Calculated properties

With PET-OMAD, anharmonic (SCPH), static frequency at 300 K (on a structure that the potential relaxed and DFT didn't), we obtain for BiK3F6 (R-3) (temperature: 300) a static frequency of the lowest Γ-point optical phonon at 300 K from SCPH with a machine-learned potential of -14 1/cm.
Calculations on Y2GeS (R-3m) (temperature: 300) with PET-OMAD, anharmonic (SCPH), static frequency at 300 K, on a structure that the potential relaxed and DFT didn't yield a static frequency of the lowest Γ-point optical phonon at 300 K from SCPH with a machine-learned potential of 133 1/cm.
Calculations on ThO2 (Fm-3m) (temperature: 300) with PET-OMat, anharmonic (SCPH), static frequency at 300 K, on a structure that the potential relaxed and DFT didn't yield a static frequency of the lowest Γ-point optical phonon at 300 K from SCPH with a machine-learned potential of 256 1/cm.
With PET-OMat, anharmonic (SCPH), static frequency at 300 K, on a structure that the potential relaxed and DFT didn't, we obtain for Be4LaLiC4 (P4/mmm) (temperature: 300) a static frequency of the lowest Γ-point optical phonon at 300 K from SCPH with a machine-learned potential of 91 1/cm.